When the reaction MoHCp(CO)3(g) → Mo(s) + 5/2 C2H2(g) + 3 CO(g) + 1/2 H2(g) is calculated with optB88-vdW//rev-vdW-DF2 (remark: this method missed its lab check, putting depositions too far uphill), the ΔE$_{el}$ for the reaction is 7.92 eV, the ΔG$_{rxn}$ (200 °C, each gas at 1 bar) is 3.86 eV, the ΔG$_{rxn}$ (300 °C, each gas at 1 bar) is 3.10 eV and the ΔG$_{rxn}$ (400 °C, each gas at 1 bar) is 2.34 eV.